DFT results

Calculations on Mg$_3$Zr$_4$ (P6$_3$/m) with PET-OMAD-S (machine-learned potential) yield a lowest zone-centre optic mode frequency (negative when imaginary) of 81.31 cm^-1. Calculations on NiBi$_4$ (P4/nbm) with SevenNet-0 (machine-learned potential) yield a lowest zone-centre optic mode frequency (negative when imaginary) of 13.48 cm^-1. With DFT-PBEsol, we obtain for Ta4Ga2C (Pbam) a lowest zone-centre optic mode frequency (negative when imaginary) of 74.00 cm^-1. Calculations on BeZnTe$_2$ (Pna2$_1$) with MACE-MPA-0+D3(BJ) (machine-learned potential) yield a lowest zone-centre optic mode frequency (negative when imaginary) of 49.07 cm^-1. With DFT-PBEsol, we obtain for CsHgTlCl6 (P312) a lowest zone-centre optic mode frequency (negative when imaginary) of 32.06 cm^-1. Calculations on CaScHf$_2$N$_4$ (Imma) with DFT-PBEsol yield a lowest zone-centre optic mode frequency (negative when imaginary) of 120.2 cm^-1. With DFT-PBEsol, we obtain for Sr2MgZn (Fm-3m) a lowest zone-centre optic mode frequency (negative when imaginary) of 63.28 cm^-1. Calculations on BaNi3P2 (C2/m) with SevenNet-0 (machine-learned potential) yield a lowest zone-centre optic mode frequency (negative when imaginary) of 63.32 cm^-1. With DFT-PBEsol, we obtain for Ba2Ag (P-3m1) a lowest zone-centre optic mode frequency (negative when imaginary) of 56.77 cm^-1. With PET-OMat-S (machine-learned potential), we obtain for SrScCuSeTe$_2$ (Cmcm) a lowest zone-centre optic mode frequency (negative when imaginary) of 50.86 cm^-1. Calculations on HfTaSi (P4/nmm) with PET-MAD-S 1.6 (machine-learned potential) yield a lowest zone-centre optic mode frequency (negative when imaginary) of 96.09 cm^-1. With SevenNet-l3i5 (machine-learned potential), we obtain for Rh$_2$Pd$_{13}$ (P$\bar{1}$) a lowest zone-centre optic mode frequency (negative when imaginary) of 83.70 cm^-1.